| Compound | Symmetry | Functional | Result | experimental value |
|---|---|---|---|---|
| CdIn2Se4 | P2/m | r2SCAN+rVV10 | magnetization M 0.0 μ_B/atom | - |
| α-lead tin fluoride | P4/nmm, tetragonal | HSE06 | calculated band gap 4.4 eV | PbSnF4 (fluorite, Fm-3m): band gap 3.5 eV (quenched to room temperature) |